Simulation summary

Compound & Space group & Case & Method & Remark & Minimum Xe ion energy to give the threshold recoil (for any lasting damage) [eV] & Minimum electron energy to give the threshold recoil (for any lasting damage) [keV] \\
\hline
InGaAs2 & - & recoiling As atom, CuAu-ordered zinc blende structure, bonded to 2 Ga and 2 In, 144-atom cell at 0 K, kicked along [1 -0.03 0.14], 47° from pointing at a bonded neighbour, on a line that passes 1.8 Å from the Ga atom 4.5 Å ahead & r2SCAN molecular dynamics & not checked against measurements; from the kinematics of one head-on collision with a free atom & 12.3 & 301 \\
GaSb & F-43m & recoiling Ga atom, bonded to 4 Sb, 144-atom cell at 0 K, kicked about 3° off [-1-1-1], 68° from pointing at a bonded neighbour, on a line that passes 2.3 Å from the Sb atom 4.5 Å ahead & r2SCAN molecular dynamics & not checked against measurements; from the kinematics of one head-on collision with a free atom & 6.67 & 165 \\
BN & - & recoil event initiated on the boron sublattice, hexagonal BN structure, atom with 3 N neighbours, 192 atoms at 0 K, lattice from r2SCAN+rVV10, recoil direction [-1 0.31 0.69 0.57] (47° from a bond), passing 0.8 Å from the N atom 4.0 Å along the path & r2SCAN molecular dynamics & not checked against measurements; from the kinematics of one head-on collision with a free atom & 146 & 173 \\
GaN & P6$_{3}$mc, no. 186 & recoil event initiated on the gallium sublattice, wurtzite, PKA coordinated by 4 N, 192-atom box at 0 K, initial velocity along [-0.52 1 -0.48 0.13], 41° from the closest bond, line of flight 0.5 Å from the Ga atom 3.2 Å in front & r2SCAN molecular dynamics & not checked against measurements; from the kinematics of one head-on collision with a free atom & 49.4 & 799 \\